Simulation summary

TaCo₂B₂ in I4/mmm; PBEsol, harmonic; lowest optical phonon at Γ (negative if imaginary) by PBEsol: 161 cm⁻¹; highest phonon at Γ without the LO shift by PBEsol: 674 cm⁻¹; lowest phonon among the waves that double the cell (negative if imaginary) by PBEsol: 105 cm⁻¹; most imaginary phonon (negative, or 0 if there is none) by PBEsol: 0 cm⁻¹; top of the phonon spectrum by PBEsol: 678 cm⁻¹; mean phonon frequency by PBEsol: 359 cm⁻¹
ZrMoN in P4/nmm; the RPA on the rivals' mixture (on r2SCAN's orbitals); energy above the rivals' mixture by the RPA: 42 meV per atom
Bi₂Fe₂In₂O₉ in Pbam; r2SCAN+U; shear modulus: 31 GPa; Young's modulus: 81 GPa
L11 NiCu in R3̄m; revTPSS; density: 9.49 g/cm³; states at Fermi level: 0.76 per eV per atom
SrPdAu₄ in P6̄m2; r2SCAN; spin polarisation of the current, negative for the minority spin: 0.00 %; lowest plasma frequency of any direction: 4.82 eV; highest plasma frequency of any direction: 5.31 eV; resistivity times mean free path: 17.7 10⁻¹⁶ Ω m²; resistivity times mean free path, along the best axis: 15.1 10⁻¹⁶ Ω m²; resistivity times mean free path, along the worst axis: 19.4 10⁻¹⁶ Ω m²
ZrFe₆Ge₄ in R3̄m, (022̄1) surface; r2SCAN; surface energy: 1.52 J/m²
Ag2HgSiS4 in I-42m; r2SCAN+rVV10 with the gap of HSE06, with independent particles; film's extinction coefficient k at 248 nm: 1.07; film's refractive index n at 248 nm: 2.80
MgZn3O4 in Cm; harmonic phonons in HSE06 (as a correction to r2SCAN's); mean phonon frequency by HSE06: 342 cm⁻¹; zero-point energy by HSE06: 63.6 meV per atom; lowest phonon among the waves that double the cell (negative if imaginary) by HSE06: 77 cm⁻¹; top of the phonon spectrum by HSE06: 632 cm⁻¹; root-mean-square displacement of O along one axis at 0 K by HSE06: 0.0534 Å; mean force constant of O by HSE06: 208 N/m
Bi4Te3S3 in R3m; r2SCAN, of the electrons alone, at long wavelengths; birefringence: 0.972; refractive index: 4.086
Th₂NiC₂ in I4/mmm; r2SCAN+rVV10; formation energy: -0.47 eV per atom
B2 NiAl in Pm3̄m; G0W0@r2SCAN; lifetime of electrons at 2 eV by G0W0: 9.0 fs; inelastic mean free path of electrons at 2 eV by G0W0: 6.6 nm; inelastic mean free path of electrons at 5 eV by G0W0: 3.4 nm; lifetime of holes at 2 eV by G0W0: 5.2 fs; inelastic mean free path of holes at 2 eV by G0W0: 0.9 nm
Zr₃SnO₈ in P2; r2SCAN; bulk modulus: 155 GPa
Ba₅GeBr₅ in C2/m; r2SCAN; bulk modulus: 20 GPa
chalcopyrite BeSnP₂; DD-RSH-CAM with spin-orbit coupling; calculated excess of the least direct gap over the band gap by DD-RSH-CAM: 0.07 eV
Sn₂Se₃ in P3̄m1; r2SCAN+rVV10; volume: 26.1 Å³ per atom
CaAuP in P6₃/mmc, wavelength: 827, thickness: 10; r2SCAN; reflectance at 827 nm: 36 %; plasmonic quality −ε1/ε2 at 827 nm: 0.00; lightness L*: 74; redness a*: -1; yellowness b*: 5; chroma C*: 5